According to r2SCAN on HSE06 geometries, a Sn<sub>Ga</sub>-As<sub>Ga</sub> pair in GaAs (gallium arsenide) (charge 0, spin 1/2, about Cs symmetry, nucleus: As with 2 Ga at 2.45 Å and 1 Sn at 2.57 Å, 3.24 Å from the atom with the most spin) (remark: the isotropic part lacks core polarization; in a test radical the isotropic part was over 25% off the all-electron value) has a Fermi contact hyperfine constant of ⁷⁵As of 121 MHz and a b(⁷⁵As) (anisotropic hf term, A∥ = a + 2b) of 2.76 MHz.